DFT results

| Compound | Symmetry | Case | Method | Remark | Resistivity at 300 K [μΩ cm] |
|---|---|---|---|---|---|
| W$_3$Ti$_2$C$_2$N$_3$ | P$\bar{6}$m2 | - | r²SCAN | - | 88.4 |
| Ta2CSi | Pmn21 | - | GGA-PBEsol | - | 33.8 |
| ZrYP$_2$ | P4/mmm | - | GGA-PBEsol | - | 21.6 |
| SrBa | Cmmm | - | GGA-PBEsol | - | 30.3 |
| Ir$_2$BaAs$_2$ | I4/mmm | - | GGA-PBEsol | - | 48.5 |
| Ga$_2$Ir | Immm | constrained to the IrAl$_2$ lattice | GGA-PBEsol | - | 26.8 |
| Zr$_6$CO$_2$ | P$\bar{3}$1m | - | GGA-PBEsol | doubtful | 133.2 |
| Al$_2$Ti$_6$C | P$\bar{6}$2m | constrained to the Ti$_6$Ga$_2$C lattice | r²SCAN | - | 44.8 |